DFT results

enargite-type copper thiophosphate, aluminum dopant on a phosphorus site, substituted fraction x = 1/4 by DFT (r2SCAN) => a 7.236 Å, b lattice parameter 6.303 Å, c-axis lattice parameter 6.078 Å, average distance from the impurity site to the 4 nearest atoms 2.237 Å, relative change in volume per atom 1.268 %
TaNb₄TiC₃ (Cm, No. 8), neutral carbon monovacancy (next to 4 Nb and 2 Ti), 36-atom supercell by DFT (r2SCAN) => average outward displacement of the defect's nearest neighbors 0.015 Å, maximum change in position of a host atom 0.184 Å
V₅Rh₄Pd (P4/mmm, No. 123) by PET-OMAD-S (machine-learned potential) => bulk modulus B0 229 GPa
NbIr (P4/mmm, No. 123), antimony dopant on an iridium site, substituted fraction x = 1/16 by TM (remark: doubtful: it includes the strain energy of another functional's geometry) => energy of substitution 0.22 eV